Computed values

With MACE-MPA-0 (machine-learned potential), we obtain for copper(I) tetracyanoborate (space group P$\bar{4}$3m) (-4.5% [001] uniaxial strain, lateral dimensions fixed) an E$_{strain}$ of 8.123 meV atom⁻¹ and a longitudinal stress in uniaxial tension (+) or compression (−) of -3.841 GPa. With PET-OMat-S (machine-learned potential), we obtain for Al$_{2}$BiP (space group I$\bar{4}$2d) (+3% [001] uniaxial strain, lateral dimensions fixed) an E$_{strain}$ of 6.213 meV atom⁻¹ and a longitudinal stress in uniaxial tension (+) or compression (−) of 2.504 GPa. With r2SCAN meta-GGA, we obtain for Ge$_{5}$Si (space group P3m1) (+1.6% uniaxial strain parallel to [0001]) an E$_{strain}$ of 2.604 meV atom⁻¹ and a longitudinal stress in uniaxial tension (+) or compression (−) of 2.544 GPa. Calculations on LiNbO3-type zinc metatitanate (+1.6% [1$\bar{1}$00] uniaxial strain, lateral dimensions fixed) with rigid-ion Morse (force field) yield an E$_{strain}$ of 2.767 meV atom⁻¹ and a longitudinal stress in uniaxial tension (+) or compression (−) of 5.354 GPa. Calculations on CsTiO6I (space group P312) (-1% biaxial strain in the (0001) plane) with DFT (PBEsol) yield an E$_{strain}$ of 2.236 meV atom⁻¹ and a direction-averaged in-plane stress σ$_{ip}$ (positive for tension) of -2.084 GPa. Calculations on beta-gallium selenide (space group P6$_{3}$/mmc) (-1.5% uniaxial strain parallel to [1$\bar{1}$00]) with rVV10 yield an E$_{strain}$ of 1.441 meV atom⁻¹ and a longitudinal stress in uniaxial tension (+) or compression (−) of -1.200 GPa. With WC, we obtain for BrCsF$_{2}$ (space group Pnnm) ((010) plane strained biaxially by +0.5%) an E$_{strain}$ of 0.098 meV atom⁻¹ and a direction-averaged in-plane stress σ$_{ip}$ (positive for tension) of 0.119 GPa. With SevenNet-l3i5+D3(BJ) (machine-learned potential), we obtain for In$_{2}$LaO$_{6}$Sc (space group R$\bar{3}$) (-0.8% uniaxial strain parallel to [11$\bar{2}$0]) an E$_{strain}$ of 0.483 meV atom⁻¹ and a longitudinal stress in uniaxial tension (+) or compression (−) of -1.268 GPa. Calculations on Al2Ga2SbAs3 (space group Pmm2) (-0.75% biaxial strain in the (001) plane) with DFT-LDA yield an E$_{strain}$ of 0.940 meV atom⁻¹ and a direction-averaged in-plane stress σ$_{ip}$ (positive for tension) of -0.824 GPa. With r2SCAN meta-GGA, we obtain for gamma-CsPbI3 (space group Pnma) (+1% biaxial strain in the (001) plane, other dimensions held) an E$_{strain}$ of 0.835 meV atom⁻¹ and a direction-averaged in-plane stress σ$_{ip}$ (positive for tension) of 0.275 GPa. Calculations on Cu$_{2}$S$_{3}$Si (space group Cmc2$_{1}$) ((001) plane strained biaxially by -3%) with SevenNet-l3i5 (machine-learned potential) yield an E$_{strain}$ of 15.37 meV atom⁻¹ and a direction-averaged in-plane stress σ$_{ip}$ (positive for tension) of -4.723 GPa. Calculations on As$_{4}$Ca$_{3}$Cd$_{2}$Cu$_{2}$ (space group P$\bar{3}$m1) (-2.25% (11$\bar{2}$0) biaxial strain, out-of-plane dimension fixed) with DFT-LDA yield an E$_{strain}$ of 10.83 meV atom⁻¹ and a direction-averaged in-plane stress σ$_{ip}$ (positive for tension) of -3.969 GPa. With DFT (PBEsol), we obtain for Li$_{3}$Se$_{2}$TaTe$_{2}$ (space group Cmm2) (-0.75% uniaxial strain parallel to [010]) an E$_{strain}$ of 0.057 meV atom⁻¹ and a longitudinal stress in uniaxial tension (+) or compression (−) of -0.074 GPa. With PET-MAD-S 1.6 (machine-learned potential), we obtain for Al$_{2}$MoPt (space group P4/mmm) ((001) plane strained biaxially by -1%) an E$_{strain}$ of 2.618 meV atom⁻¹ and a direction-averaged in-plane stress σ$_{ip}$ (positive for tension) of -3.052 GPa. Calculations on GeSi$_{3}$ (space group P$\bar{4}$m2) ((001) plane strained biaxially by +1.5%) with DFT (PBEsol) yield an E$_{strain}$ of 4.445 meV atom⁻¹ and a direction-averaged in-plane stress σ$_{ip}$ (positive for tension) of 2.294 GPa. Calculations on SnSiGe2 (space group Pmm2) (-2.4% uniaxial strain along [100], other dimensions held) with GFN1-xTB (tight binding) yield an E$_{strain}$ of 5.125 meV atom⁻¹ and a longitudinal stress in uniaxial tension (+) or compression (−) of -2.721 GPa.